Calculated properties

CaTaNO2 (P4mm) was studied in DFT-PBEsol, where its ΔHf equals -2.4 eV atom⁻¹. TaNiGe (P-6m2) was studied in r2SCAN+rVV10, where its DOS near EF (about ±0.2 eV) equals 0.563 states/eV per atom and its average Fermi velocity equals 2.459 10⁵ m/s. IrAl5 (Pmmm) (+1.6% biaxial strain in the (010) plane) was studied in DFT (r2SCAN), where its cell length a equals 2.907 angstrom, its cell parameter along the b axis equals 3.737 angstrom, its length of lattice vector c equals 8.373 angstrom, its density equals 5.973 g cm⁻³, its average distance from each atom to its closest neighbor equals 2.685 angstrom and its distance from iridium to the closest atom in its first coordination shell equals 2.698 angstrom. ScGeIO6 (P312) (at the lattice parameters of ScPbIO6) was studied in HISS, where its minimum optical phonon frequency ω_min at the Γ point (imaginary modes negative) equals -168.5 cm-1. CoNiGeSi3 (R3m) (ε_[0001] = +0.8%, uniaxial) was studied in DFT-PBEsol, where its minimum optical phonon frequency ω_min at the Γ point (imaginary modes negative) equals 103.3 cm-1. Within r2SCAN+rVV10, In3GaAlAs5 (R3m) (remark: doubtful: the gap is so narrow that the bands may be inverted) is found to have an effective mass of electrons of 0.03 mₑ. Within DFT (r2SCAN), CoPt2Ni (P2/m) is found to have a minimum optical phonon frequency ω_min at the Γ point (imaginary modes negative) of 79.89 cm-1. Within OFR2, Ba4Hf3O10 (I4/mmm) is found to have a ΔHf of -3.4 eV atom⁻¹.